Within TASK, V_Ge near the SiO2/Si0.75Ge0.25(001) interface with Si0.75Ge0.25 coherently strained to Si (Si0.75Ge0.25 side of interface 2, d = 4.7 Å, NN = 1 Ge + 3 Si) (remark: one site in one model; shallow levels aren't counted; a nearby site is lower; a lower state of another sort isn't counted; the defect moves or rebonds away from this site) is found to have a stable charge with the Fermi level at the VBM of Si0.75Ge0.25 of 0.00 e and a stable charge with the Fermi level at the CBM of Si0.75Ge0.25 of -2 e.